DFT results

According to r²SCAN, an H atom (neighbours Ga at 1.60 Å (which has 3 O), Zn at 1.77 Å (3 O); nearest O at 2.76 and 2.77 Å) at an O vacancy holding one H (charge -1; as H on metal; the missing O was bonded to 1 Ga and 3 Zn; nearest metals Ga at 1.7 Å, Zn at 1.8 Å, Zn at 2.1 Å, Ga at 3.7 Å and In at 3.7 Å) in amorphous InGaZnO4 of low density (4.75 g/cm³) (remark: such values missed their lab check, which had only other elements; a learned potential made the glass; it may ionize in a larger cell; metals trap two of the electrons, and in HSE06 such forms are almost never as stable as charge +1) has a NQCC C_Q for ²H of 0.075 MHz and an electric-field-gradient (EFG) asymmetry η of 0.30.